{"formula": "Cu₂ScS₄", "sg": "P3̄m1", "xc": "r²SCAN", "volume [Å^3/atom]": 18.6}
{"formula": "AlPO₄", "sg": "P2₁", "experimental value": "AlPO4 (phase not stated): formation enthalpy = -1733.8 kJ/mol (single crystal, 298 K)", "xc": "r²SCAN", "formation energy [eV/atom]": -2.85}
{"formula": "Na₃CaW₄O₇N₅", "sg": "P1", "xc": "r²SCAN+rVV10", "remark": "without LO-TO splitting", "highest Γ-point phonon frequency [1/cm]": 1077}
{"formula": "WOSCl", "sg": "C2", "case": "gap: HSE06, wavelength: 589, thickness: 500", "xc": "r²SCAN+rVV10 with independent particles and HSE06's gap, where absorption reaches 1 per μm", "remark": "by direct transitions alone, 0.94 eV above the indirect gap", "optical absorption edge taken at α = 1 μm⁻¹ [eV]": 2.56}